DFT results

Zr3Be3Si2B (space group P-62m) by r²SCAN => formation energy with respect to competing phases 16 meV/atom, electronic DOS g(EF) 0.23 per eV per atom
Cs3Ag3Bi2 (space group C2/m) by r²SCAN (remark: with spin-orbit coupling) => formation energy with respect to competing phases 54 meV/atom
CuSiO (space group C2) by r²SCAN => formation energy with respect to competing phases 88 meV/atom
BiNbO₃ (space group P2₁) by r2SCAN+rVV10 => formation energy with respect to competing phases 42 meV/atom
Y₄As₂Se₃ (space group C2/m) by r2SCAN+rVV10 => formation energy with respect to competing phases 4 meV/atom, electronic DOS g(EF) 0.03 per eV per atom
Mg₃MoN₄ (space group C2) by r²SCAN => formation energy with respect to competing phases 110 meV/atom
Sr4CaSi2 (space group C2/m) by r²SCAN => formation energy with respect to competing phases 17 meV/atom
FeNi₂Ge₂As (space group Pnma) by r²SCAN => formation energy with respect to competing phases 46 meV/atom, electronic DOS g(EF) 0.38 per eV per atom
Mn2Ga6P (space group Cmm2) by r²SCAN => formation energy with respect to competing phases 77 meV/atom, E_coh 3.16 eV per atom, electronic DOS g(EF) 0.26 per eV per atom
Pb9Ti5O28 (space group P-1) by r2SCAN+U+rVV10 => formation energy with respect to competing phases 25 meV/atom
Mn₅O₈ (space group R3̄) by r2SCAN+U => formation energy with respect to competing phases 24 meV/atom
MgFe2Ir4Al (space group P4/mmm) by r²SCAN => formation energy with respect to competing phases -2 meV/atom, electronic DOS g(EF) 0.15 per eV per atom